Simulation summary

[r2SCAN+rVV10] Mo (110), bare, aniline adsorbed, 1.12 nm² surface unit cell: minimum interatomic distance between C of the adsorbed molecule and Mo of the substrate surface = 2.20 Å, minimum interatomic distance between N of the adsorbed molecule and Mo of the substrate surface = 2.30 Å, adsorption-induced strain of the molecule's most stretched C–C bond = 5 %, adsorbate net charge from Bader analysis = -0.97 e